Computed values

Compound	Space group	Method	N(EF) [per eV per atom]
LaPdGa₆	P4/mmm	r²SCAN	0.30